| compound | space group | system | functional | remark | result |
|---|---|---|---|---|---|
| a-InGaZnO (In:Ga:Zn = 3:2:1) | - | In atom (bonded to 5 O; to 6 O without the defect; 3.96 Å from the defect) at an O vacancy (charge 0; the missing O was bonded to 4 In; nearest metals In at 1.7 Å, In at 2.1 Å, In at 2.1 Å, In at 2.3 Å and Ga at 3.3 Å) | HSE06 on r2SCAN geometries | such values missed their lab check, which had only other elements; a learned potential made the glass | ¹¹⁵In quadrupolar coupling constant C_Q 261 MHz |
| amorphous InGaZnO4 of low density (5.24 g/cm³) | - | In atom (neighbours O at 2.08, 2.08, 2.17, 2.21, 2.22 and 2.48 Å; nearest metal Ga at 3.02 Å; 3.45 Å from the defect) at an O vacancy holding one H (charge 0; as H on metal; the missing O was bonded to 2 In and 1 Ga; nearest metals Ga at 2.0 Å, In at 2.3 Å, In at 2.9 Å, Ga at 3.0 Å and In at 3.5 Å) | LAK on r2SCAN geometries | not checked against measurements; a learned potential made the glass; it may ionize in a larger cell; the isotropic part lacks core polarization; this form is never the stable one in HSE06 | isotropic hyperfine parameter a for In-115 185 MHz; smallest-magnitude principal value of the ¹¹⁵In hyperfine tensor 182 MHz; A_mid(¹¹⁵In) (hyperfine principal value of intermediate magnitude) 182 MHz; ¹¹⁵In A-tensor principal value (largest by absolute value) 190 MHz |
| single Pt atom adsorbed on free-standing pentagonal PdSe2 monolayer | - | - | DFT-HSE06 | a charge is only barely stable | charge state with the lowest formation energy at midgap E_F 0.00 e; maximum stable defect charge q_max 1 e; lowest thermodynamically stable charge state -1 e |
| F-43m ZnSe with [P_Se] = 1.4×10²¹ cm⁻³ (6.25% of Se sites) | - | periodic array of neutral dopants, at the undoped r2SCAN lattice, no spin-orbit coupling | LAK on r2SCAN geometries | not checked against measurements | VBM energy of the doped crystal relative to the pristine VBM, after alignment at the host cores 0.206 eV; spectral weight retained by the valence band edge 89 %; VBM weight on P 12 %; shift of the conduction band minimum on doping, referenced to the host atomic cores 0.153 eV; spectral weight P_Km(k) of the conduction band edge state 99 %; proportion of the CBM wavefunction residing on P 2.9 % |
| a-InGaO (In:Ga = 1:2) | - | O atom (neighbours Ga at 1.79 Å (which has 4 O), Ga at 1.83 Å (4 O), In at 2.08 Å (5 O)), defect-free, quenched sample 7, 1 eV broadening, energy scale calibrated to ZnO's measured peak | r2SCAN with half a core hole | such values missed their lab check; a learned potential made the glass | O K-edge absorption threshold (taken at a cross-section of 0.25 Mb) 532.98 eV; spectral centroid E_c of the oxygen K-edge absorption in the range 528 to 548 eV 539.51 eV; oxygen K-edge absorption peak energy (1st of 4 peaks) 535.4 eV; E_peak (O K-edge XAS, 2nd of 4 peaks) 536.8 eV; position of the 3rd of 4 oxygen K-edge X-ray absorption peaks 538.5 eV; energy of the 4th of 4 peaks in the oxygen K-edge X-ray absorption spectrum 544.9 eV |
| Co-for-Sc substitution at the CSL interface of Al3Sc(111) and WC-type TaN(0001) (N-terminated) | - | one solute atom per 0.87 nm², matched at 1:4 surface cells, rotated by 0°, TaN strained by -1.6% and -1.6% | DFT-PBEsol | not checked against measurements; an idealized interface, with no sites tried inside the TaN; the solute relaxes over 1 Å off that site | E_seg at the most stable segregation site, relative to a substitutional site in bulk Al3Sc (negative if bound) -0.62 eV |
| bixbyite In2O3 | Ia-3 | Al on In's site next to Zn on In's site, charge 0, spin 1/2, on the In site with 6 O at a mean 2.18 Å and the In site with 6 O at a mean 2.19 Å, about C1 symmetry, nucleus: In with 6 O at 2.12 to 2.24 Å, 2.24 Å from the atom with the most spin | r2SCAN on HSE06 geometries | a lower, rearranged state exists | NQCC of ¹¹⁵In -148 MHz; Voronoi atomic spin population ρ -0.007 electrons |
| insertion NiCl2(g) + SiF2(g) → Ni(SiClF2)Cl(g) | - | - | r2SCAN-D4//ωB97X-D3(BJ) | the same calculation in ωB97M-V missed its lab check on activation energies | H(TS) − H(separated reactants) at 298 K for triplet step 2 of 2 -115.8 kJ/mol |